Calculated properties

With r²SCAN, we obtain for the silicon-containing Σ = 3 (111)[1-10] symmetrical tilt (coherent twin) boundary in face-centred cubic Rh (taking the place of rhodium atoms, 1.33 solute atoms per square nanometre) a nearest-neighbour Si–Rh spacing (minimum) of 2.65 Å, a Q_Bader of solute Si of 0.68 e and a normal expansion relative to the clean grain boundary of -0.01 Å.